DFT results

amorphous Ta50La31Hf19 oxide; r2SCAN+rVV10 (remark: a learned potential made the glass; this method failed its lab check; its conductivities tend to be low); vibrational thermal conductivity at 100 K in the Allen–Feldman model: 0.367 W/m-K; vibrational thermal conductivity at 150 K in the Allen–Feldman model: 0.487 W/m-K; vibrational thermal conductivity at 200 K in the Allen–Feldman model: 0.575 W/m-K; vibrational thermal conductivity at 250 K in the Allen–Feldman model: 0.640 W/m-K; vibrational thermal conductivity at 400 K in the Allen–Feldman model: 0.747 W/m-K; vibrational thermal conductivity at 500 K in the Allen–Feldman model: 0.781 W/m-K
amorphous B70Si22Na8 oxide; r2SCAN+rVV10 (remark: a learned potential made the glass; this method failed its lab check; its conductivities tend to be low); vibrational thermal conductivity at 100 K in the Allen–Feldman model: 0.329 W/m-K; vibrational thermal conductivity at 150 K in the Allen–Feldman model: 0.440 W/m-K; vibrational thermal conductivity at 200 K in the Allen–Feldman model: 0.527 W/m-K; vibrational thermal conductivity at 250 K in the Allen–Feldman model: 0.597 W/m-K; vibrational thermal conductivity at 400 K in the Allen–Feldman model: 0.748 W/m-K; vibrational thermal conductivity at 500 K in the Allen–Feldman model: 0.816 W/m-K
amorphous Sb33Ge7S50Se10; r2SCAN+rVV10 (remark: a learned potential made the glass; this method failed its lab check; its conductivities tend to be low); vibrational thermal conductivity at 100 K in the Allen–Feldman model: 0.153 W/m-K; vibrational thermal conductivity at 150 K in the Allen–Feldman model: 0.169 W/m-K; vibrational thermal conductivity at 200 K in the Allen–Feldman model: 0.176 W/m-K; vibrational thermal conductivity at 250 K in the Allen–Feldman model: 0.181 W/m-K; vibrational thermal conductivity at 400 K in the Allen–Feldman model: 0.186 W/m-K; vibrational thermal conductivity at 500 K in the Allen–Feldman model: 0.187 W/m-K
a-Si₀.₈₁La₀.₁₄Al₀.₀₅O₁.₄₁N₀.₃₃; r2SCAN+rVV10 (remark: a learned potential made the glass; this method failed its lab check; its conductivities tend to be low); vibrational thermal conductivity at 600 K in the Allen–Feldman model: 1.04 W/m-K
amorphous Ge$_{9}$Sb$_{29}$Te$_{62}$; r2SCAN+rVV10 (remark: a learned potential made the glass; this method failed its lab check; its conductivities tend to be low); vibrational thermal conductivity at 100 K in the Allen–Feldman model: 0.146 W/m-K; vibrational thermal conductivity at 150 K in the Allen–Feldman model: 0.152 W/m-K; vibrational thermal conductivity at 200 K in the Allen–Feldman model: 0.154 W/m-K; vibrational thermal conductivity at 250 K in the Allen–Feldman model: 0.155 W/m-K; vibrational thermal conductivity at 400 K in the Allen–Feldman model: 0.156 W/m-K; vibrational thermal conductivity at 500 K in the Allen–Feldman model: 0.157 W/m-K
amorphous As46Se54; r2SCAN+rVV10 (remark: a learned potential made the glass; this method failed its lab check; its conductivities tend to be low); vibrational thermal conductivity at 100 K in the Allen–Feldman model: 0.140 W/m-K; vibrational thermal conductivity at 150 K in the Allen–Feldman model: 0.150 W/m-K; vibrational thermal conductivity at 200 K in the Allen–Feldman model: 0.154 W/m-K; vibrational thermal conductivity at 250 K in the Allen–Feldman model: 0.156 W/m-K; vibrational thermal conductivity at 400 K in the Allen–Feldman model: 0.159 W/m-K; vibrational thermal conductivity at 500 K in the Allen–Feldman model: 0.160 W/m-K
amorphous Si50Al40Ge10 oxide; r2SCAN+rVV10 (remark: a learned potential made the glass; this method failed its lab check; its conductivities tend to be low); vibrational thermal conductivity at 600 K in the Allen–Feldman model: 1.13 W/m-K
amorphous 47.5ZrO$_{2}$·42TiO$_{2}$·10.5Nb$_{2}$O$_{5}$; r2SCAN+rVV10 (remark: a learned potential made the glass; this method failed its lab check; its conductivities tend to be low); vibrational thermal conductivity at 600 K in the Allen–Feldman model: 1.22 W/m-K
amorphous 44.9Nb$_{2}$O$_{5}$·29TiO$_{2}$·10.1SiO$_{2}$·15.9TeO$_{2}$; r2SCAN+rVV10 (remark: a learned potential made the glass; this method failed its lab check; its conductivities tend to be low); vibrational thermal conductivity at 100 K in the Allen–Feldman model: 0.398 W/m-K; vibrational thermal conductivity at 150 K in the Allen–Feldman model: 0.547 W/m-K; vibrational thermal conductivity at 200 K in the Allen–Feldman model: 0.653 W/m-K; vibrational thermal conductivity at 250 K in the Allen–Feldman model: 0.729 W/m-K; vibrational thermal conductivity at 400 K in the Allen–Feldman model: 0.858 W/m-K; vibrational thermal conductivity at 500 K in the Allen–Feldman model: 0.901 W/m-K
amorphous 32.6Ga$_{2}$O$_{3}$·39.4SnO$_{2}$·18.9In$_{2}$O$_{3}$·9.1WO$_{3}$; r2SCAN+rVV10 (remark: a learned potential made the glass; this method failed its lab check; its conductivities tend to be low); vibrational thermal conductivity at 100 K in the Allen–Feldman model: 0.426 W/m-K; vibrational thermal conductivity at 150 K in the Allen–Feldman model: 0.564 W/m-K; vibrational thermal conductivity at 200 K in the Allen–Feldman model: 0.659 W/m-K; vibrational thermal conductivity at 250 K in the Allen–Feldman model: 0.725 W/m-K; vibrational thermal conductivity at 400 K in the Allen–Feldman model: 0.831 W/m-K; vibrational thermal conductivity at 500 K in the Allen–Feldman model: 0.863 W/m-K
amorphous Ge$_{25}$Sb$_{20}$Te$_{55}$; r2SCAN+rVV10 (remark: a learned potential made the glass; this method failed its lab check; its conductivities tend to be low); vibrational thermal conductivity at 100 K in the Allen–Feldman model: 0.145 W/m-K; vibrational thermal conductivity at 150 K in the Allen–Feldman model: 0.151 W/m-K; vibrational thermal conductivity at 200 K in the Allen–Feldman model: 0.153 W/m-K; vibrational thermal conductivity at 250 K in the Allen–Feldman model: 0.154 W/m-K; vibrational thermal conductivity at 400 K in the Allen–Feldman model: 0.155 W/m-K; vibrational thermal conductivity at 500 K in the Allen–Feldman model: 0.155 W/m-K
amorphous C$_{86}$H$_{14}$ (density 2.165 g/cm³); r2SCAN+rVV10 (remark: a learned potential made the glass; this method failed its lab check; its conductivities tend to be low); vibrational thermal conductivity at 600 K in the Allen–Feldman model: 2.38 W/m-K
amorphous Si$_{0.84}$Ca$_{0.16}$O$_{1.384}$N$_{0.304}$; r2SCAN+rVV10 (remark: a learned potential made the glass; this method failed its lab check; its conductivities tend to be low); vibrational thermal conductivity at 100 K in the Allen–Feldman model: 0.427 W/m-K; vibrational thermal conductivity at 150 K in the Allen–Feldman model: 0.610 W/m-K; vibrational thermal conductivity at 200 K in the Allen–Feldman model: 0.740 W/m-K; vibrational thermal conductivity at 250 K in the Allen–Feldman model: 0.833 W/m-K; vibrational thermal conductivity at 400 K in the Allen–Feldman model: 1.00 W/m-K; vibrational thermal conductivity at 500 K in the Allen–Feldman model: 1.06 W/m-K
amorphous 61La$_{2}$O$_{3}$·39Al$_{2}$O$_{3}$; r2SCAN+rVV10 (remark: a learned potential made the glass; this method failed its lab check; its conductivities tend to be low); vibrational thermal conductivity at 600 K in the Allen–Feldman model: 0.854 W/m-K
amorphous In46Sn24Zn20Ga10 oxide; r2SCAN+rVV10 (remark: a learned potential made the glass; this method failed its lab check; its conductivities tend to be low); vibrational thermal conductivity at 100 K in the Allen–Feldman model: 0.433 W/m-K; vibrational thermal conductivity at 150 K in the Allen–Feldman model: 0.567 W/m-K; vibrational thermal conductivity at 200 K in the Allen–Feldman model: 0.661 W/m-K; vibrational thermal conductivity at 250 K in the Allen–Feldman model: 0.726 W/m-K; vibrational thermal conductivity at 400 K in the Allen–Feldman model: 0.825 W/m-K; vibrational thermal conductivity at 500 K in the Allen–Feldman model: 0.855 W/m-K
amorphous Ta85Al15 oxide; r2SCAN+rVV10 (remark: a learned potential made the glass; this method failed its lab check; its conductivities tend to be low); vibrational thermal conductivity at 600 K in the Allen–Feldman model: 0.800 W/m-K